GFN1-xTB (tight binding) gives a sheet of MoSe2 (+0.5% biaxial strain in its plane) an energy relative to the unstrained structure of 0.482 meV atom⁻¹ and an average in-plane stress (tensile positive) of 0.467 N/m.

r2SCAN meta-GGA gives ordered Hf0.5Zr0.5O2 (I41/a) (+1.5% uniaxial strain along [001]) an energy relative to the unstrained structure of 2.019 meV atom⁻¹ and an axial stress under uniaxial loading (tensile positive) of 4.147 GPa.

GGA-PBE predicts that gahnite (ZnAl2O4) (+2.25% uniaxial strain along [111]) has a calculated band-gap energy of 3.91 eV.

GGA-PBEsol gives KMgYN2 (P-4m2) a lowest optical phonon frequency at Γ (imaginary shown as negative) of 44.42 1/cm, a mean clamped-ion dielectric constant of 4.908 and a direction-averaged n(0) of 2.215.

DFT-LDA predicts that VHf2Se6 (P-3m1) has a V/N of 21.4 A^3/atom.

GGA-PBE gives ordered Hf0.5Ti0.5O2 (R-3m) a hole effective mass (harmonic mean over directions) of 0.651 mₑ.

PET-OMAD-S (machine-learned potential) predicts that GaB3P4 (P-43m) has a V/N of 13.5 A^3/atom.

GGA-PBEsol predicts that ordered Zr0.75Hf0.25O2 (I-42m) has an electron effective mass m* of 0.79 mₑ.